Task: estimate the DFT (r2SCAN) result for Li2AuIn (F-43m, #216).
Answer: phonon-limited resistivity at 300 K along the most conductive direction (r2SCAN) 9.13 μΩ cm, resistivity anisotropy ρ_max/ρ_min (r2SCAN) 1, phonon contribution to the resistivity at 77 K (Ziman formula, r2SCAN meta-GGA) 1.71 μΩ cm, r2SCAN relative temperature coefficient of the electron-phonon resistivity, d(ln ρ)/dT, at 300 K 0.361 % per K, Drude momentum relaxation time at T = 300 K calculated with r²SCAN 9.3 fs and plasma energy ħω_p (r2SCAN) 7.58 eV

Q: What does DFT (r2SCAN) give for Ni3InSnS2 (R-3m)?
A: The phonon-limited resistivity at 300 K along the most conductive direction (r2SCAN) is 18.47 μΩ cm, the resistivity anisotropy ρ_max/ρ_min (r2SCAN) is 3.12, the phonon contribution to the resistivity at 77 K (Ziman formula, r2SCAN meta-GGA) is 3.84 μΩ cm, the r2SCAN relative temperature coefficient of the electron-phonon resistivity, d(ln ρ)/dT, at 300 K is 0.37 % per K, the Drude momentum relaxation time at T = 300 K calculated with r²SCAN is 14.0 fs and the plasma energy ħω_p (r2SCAN) is 3.82 eV.

Q: What does DFT (r2SCAN) give for LaPtGe2 (Cmcm)?
A: The phonon-limited resistivity at 300 K along the most conductive direction (r2SCAN) is 22.32 μΩ cm.

Task: estimate the DFT (r2SCAN) result for Zr2InC MAX phase.
Answer: phonon-limited resistivity at 300 K along the most conductive direction (r2SCAN) 11.35 μΩ cm, resistivity anisotropy ρ_max/ρ_min (r2SCAN) 5.58, phonon contribution to the resistivity at 77 K (Ziman formula, r2SCAN meta-GGA) 2.12 μΩ cm, r2SCAN relative temperature coefficient of the electron-phonon resistivity, d(ln ρ)/dT, at 300 K 0.39 % per K, electron momentum relaxation time at 300 K (Drude model) 21.3 fs and plasma energy ħω_p (r2SCAN) 3.84 eV